Relaxed structures from a DFT study of interstitial H in amorphous In-Ga-Zn oxide (In:Ga:Zn = 1:1:4)

They can include metastable forms and reference structures, such as a clean host or a free molecule. Learned potentials proposed many of the starting structures, and made any amorphous part.

A periodic cell (Ga12HIn12O84Zn48, charge +1), relaxed in r2SCAN:
157
Lattice="12.5053 0 0 0 12.5053 0 0 0 12.5053" pbc="T T T"
O 0.52 7.911 0.01
O 1.241 1.789 0.261
Zn 11.135 7.355 0.37
In 7.856 5.364 0.621
O 9.974 5.708 0.553
Zn 3.537 8.444 0.595
O 5.293 11.023 0.559
Ga 3.711 5.118 0.657
O 5.457 8.013 0.83
Zn 6.634 9.638 0.818
O 10.476 12.217 0.804
O 5.991 2.71 1.145
O 1.775 5.188 1.055
Ga 7.513 1.688 1.211
O 0.475 11.116 1.232
In 10.841 1.821 1.309
Zn 1.223 3.365 1.389
Zn 1.444 0.307 1.58
Zn 0.801 9.251 1.554
O 8.959 2.743 1.664
O 3.269 0.596 2.111
O 2.34 8.197 2.112
O 11.853 3.55 2.196
In 5.106 12.205 2.177
Zn 10.726 5.099 2.273
Zn 1.203 6.511 2.348
O 11.761 6.807 2.283
Zn 5.916 4.049 2.547
O 4.307 5.212 2.451
O 7.106 5.812 2.464
Zn 5.517 6.947 2.499
O 7.036 0.552 2.65
O 7.071 9.591 2.649
O 12.343 0.909 2.713
In 11.451 11.494 2.823
O 12.061 9.371 3.248
O 1.948 3.244 3.358
Zn 8.83 3.21 3.627
Zn 2.968 1.614 3.743
Ga 11.066 7.82 3.673
O 9.238 7.962 3.671
O 9.581 11.128 3.668
Ga 8.507 9.655 3.76
O 9.671 4.949 3.919
Zn 3.009 8.052 3.913
Zn 8.594 0.235 4.024
In 12.473 2.786 4.021
O 6.937 3.299 3.998
Zn 3.109 4.717 4.014
Zn 8.209 6.25 4.017
O 9.909 1.667 4.076
Zn 5.777 9.608 4.121
O 5.158 11.433 4.119
O 1.885 6.364 4.238
O 4.942 7.859 4.152
Zn 6.204 1.492 4.263
O 4.517 2.217 4.716
Zn 0.615 9.708 4.897
O 2.594 9.708 4.874
O 2.352 0.322 5.108
O 11.48 6.952 5.237
Zn 3.57 11.4 5.151
O 12.18 11.387 5.222
O 7.437 9.913 5.332
Zn 5.893 4.021 5.498
O 12.322 4.44 5.54
O 6.947 5.777 5.486
O 7.358 0.616 5.589
O 4.196 5.119 5.624
Ga 0.658 6.238 5.644
O 12.336 1.769 5.811
Zn 10.382 4.99 5.77
Zn 5.216 6.852 5.857
Ga 0.772 0.184 5.996
Zn 10.378 1.728 5.957
O 0.833 8.327 6.312
O 9.966 9.287 6.365
Zn 10.644 11.115 6.48
Zn 4.129 1.945 6.563
In 6.468 11.556 6.611
O 9.408 3.274 6.73
O 4.609 10.57 6.83
Zn 11.419 8.159 6.879
In 2.732 9.042 6.879
Ga 8.254 9.066 6.857
O 2.394 2.934 7.036
O 9.751 0.268 7.067
O 5.979 2.881 7.102
Zn 0.437 3.285 7.095
Ga 7.729 6.032 7.143
O 9.54 6.203 7.073
Zn 3.053 4.746 7.159
O 7.015 7.761 7.22
In 7.856 1.814 7.413
O 1.354 5.819 7.354
O 4.235 7.721 7.437
O 1.052 0.114 7.791
O 7.36 10.21 8.023
O 3.985 0.748 8.091
O 11.34 10.818 8.309
Zn 2.19 1.507 8.423
O 6.784 0.264 8.469
In 5.724 8.921 8.54
Zn 3.814 11.388 8.508
Zn 10.133 3.569 8.571
O 7.04 5.196 8.586
O 2.33 10.129 8.615
O 11.942 2.908 8.694
Zn 5.602 3.921 8.725
O 11.775 7.609 8.764
Zn 10.035 6.718 8.91
O 3.896 4.899 8.955
Ga 0.783 6.568 8.956
Zn 0.638 11.21 9.018
In 10.417 0.261 9.072
O 9.063 1.978 9.241
H 2.203 8.783 9.186
Zn 3.81 6.792 9.267
O 9.045 8.339 9.42
Zn 5.255 0.975 9.581
O 2.092 7.827 9.594
Zn 7.432 11.28 9.692
O 9.918 5.064 9.824
O 5.275 10.666 9.824
In 10.747 9.564 9.883
O 2.062 2.355 10.116
O 5.316 7.626 10.095
O 6.02 2.654 10.177
Zn 7.949 5.342 10.2
O 9.332 11.372 10.232
Zn 2.681 4.177 10.291
O 1.069 5.368 10.328
O 11.99 0.341 10.451
In 0.072 2.314 10.646
O 0.052 10.287 10.713
Zn 7.924 2.163 10.776
O 4.061 0.321 11.058
Ga 8.52 8.444 11.231
Zn 1.43 9.117 11.223
Ga 4.38 11.056 11.464
O 8.127 3.978 11.599
Zn 10.166 4.351 11.619
O 7.574 6.885 11.576
Zn 2.949 1.661 11.829
Ga 5.553 6.963 11.764
O 10.243 8.669 11.844
O 7.698 10.003 11.777
Zn 5.533 3.341 11.883
Zn 1.475 6.324 11.94
O 3.063 9.831 11.869
O 11.138 2.815 11.989
O 3.546 3.622 12.037
Zn 11.993 11.669 12.045
O 7.815 0.796 12.146
O 3.492 6.657 12.066
Zn 8.922 11.681 12.15
O 5.688 5.255 12.493

A periodic cell (Ga12HIn12O84Zn48, charge +1), relaxed in HSE06:
157
Lattice="12.5053 0 0 0 12.5053 0 0 0 12.5053" pbc="T T T"
O 0.523 7.915 0.003
O 1.247 1.774 0.283
Zn 11.134 7.362 0.378
Ga 3.709 5.117 0.649
In 7.852 5.397 0.608
O 9.964 5.717 0.565
Zn 3.526 8.447 0.587
O 5.286 11.031 0.553
O 5.444 8.016 0.822
Zn 6.618 9.643 0.824
O 10.481 12.23 0.796
O 6.015 2.717 1.136
O 1.777 5.184 1.05
Ga 7.52 1.681 1.214
O 0.467 11.118 1.231
In 10.863 1.826 1.296
Zn 1.217 3.36 1.393
Zn 1.443 0.304 1.597
Zn 0.793 9.254 1.559
O 8.984 2.697 1.673
O 3.268 0.583 2.137
O 2.334 8.203 2.108
O 11.853 3.546 2.219
In 5.093 12.204 2.165
Zn 10.732 5.101 2.278
Zn 1.207 6.512 2.342
O 11.763 6.814 2.286
O 4.309 5.205 2.435
O 7.111 5.814 2.45
Zn 5.928 4.05 2.532
Zn 5.516 6.942 2.486
O 7.011 0.552 2.644
O 7.085 9.548 2.647
O 12.319 0.902 2.715
In 11.432 11.495 2.785
O 12.054 9.383 3.25
O 1.947 3.233 3.369
Zn 8.834 3.196 3.626
O 9.574 11.12 3.625
Ga 11.073 7.826 3.675
O 9.25 7.96 3.682
Zn 2.976 1.607 3.766
Ga 8.514 9.645 3.753
O 9.667 4.941 3.918
Zn 3.008 8.057 3.903
Zn 8.585 0.22 4.022
In 12.483 2.783 4.024
O 6.935 3.303 3.994
Zn 3.112 4.719 4.003
Zn 8.209 6.24 4.01
O 9.882 1.651 4.107
O 4.939 7.852 4.141
Zn 5.791 9.6 4.113
O 5.135 11.402 4.071
O 1.886 6.362 4.232
Zn 6.217 1.495 4.27
O 4.527 2.194 4.735
Zn 0.615 9.724 4.898
O 2.594 9.698 4.882
O 2.344 0.311 5.12
Zn 3.57 11.393 5.129
O 11.492 6.959 5.234
O 7.448 9.918 5.325
O 12.183 11.389 5.252
Zn 5.906 4.016 5.506
O 12.323 4.444 5.533
O 6.952 5.783 5.497
O 7.349 0.595 5.602
O 4.199 5.106 5.619
Ga 0.66 6.238 5.635
O 12.335 1.777 5.801
Zn 10.384 4.988 5.764
Zn 5.212 6.839 5.839
Ga 0.768 0.194 6.006
Zn 10.376 1.72 5.97
O 0.839 8.334 6.309
O 9.967 9.286 6.379
Zn 10.652 11.112 6.496
Zn 4.135 1.953 6.582
In 6.474 11.552 6.63
O 9.388 3.254 6.743
Ga 8.254 9.072 6.845
O 4.622 10.593 6.808
Zn 11.428 8.16 6.88
In 2.731 9.037 6.87
O 9.752 0.26 7.086
O 2.394 2.934 7.051
O 5.996 2.88 7.112
Zn 0.439 3.291 7.085
Ga 7.735 6.037 7.149
O 9.545 6.185 7.08
Zn 3.054 4.743 7.156
O 7.034 7.764 7.229
O 1.364 5.832 7.34
In 7.857 1.801 7.419
O 4.246 7.743 7.425
O 1.023 0.137 7.803
O 7.353 10.198 8.021
O 3.983 0.749 8.105
O 11.325 10.806 8.329
Zn 2.195 1.504 8.433
O 6.787 0.257 8.472
In 5.737 8.906 8.541
Zn 3.83 11.379 8.491
Zn 10.116 3.564 8.576
O 7.041 5.216 8.594
O 2.332 10.132 8.581
O 11.945 2.969 8.693
Zn 5.618 3.929 8.729
O 11.786 7.598 8.759
O 3.899 4.899 8.948
Ga 0.793 6.568 8.942
Zn 10.053 6.713 8.91
Zn 0.636 11.184 8.978
In 10.388 0.237 9.081
O 9.058 1.963 9.247
H 2.206 8.77 9.172
Zn 3.817 6.793 9.25
O 9.069 8.332 9.45
Zn 5.254 0.98 9.588
O 2.097 7.831 9.58
Zn 7.424 11.267 9.691
O 9.904 5.065 9.834
O 5.269 10.65 9.82
In 10.744 9.568 9.901
O 2.031 2.36 10.124
O 5.315 7.625 10.09
O 6.021 2.658 10.181
Zn 7.95 5.35 10.209
O 9.321 11.355 10.238
Zn 2.679 4.174 10.282
O 1.086 5.385 10.317
O 11.932 0.374 10.46
In 0.042 2.326 10.611
O 0.05 10.304 10.701
Zn 7.92 2.171 10.782
O 4.054 0.317 11.059
Ga 8.53 8.453 11.248
Zn 1.421 9.129 11.215
Ga 4.374 11.056 11.458
O 8.126 3.988 11.617
Zn 10.158 4.358 11.631
O 7.571 6.903 11.58
Zn 2.929 1.664 11.819
Ga 5.545 6.971 11.761
O 7.702 9.998 11.796
Zn 5.537 3.353 11.887
Zn 1.479 6.326 11.938
O 10.247 8.685 11.862
O 3.057 9.838 11.865
O 11.195 2.865 12.014
O 3.553 3.627 12.029
Zn 11.998 11.685 12.036
O 7.815 0.798 12.147
O 3.493 6.657 12.068
Zn 8.917 11.684 12.154
O 5.691 5.27 12.485
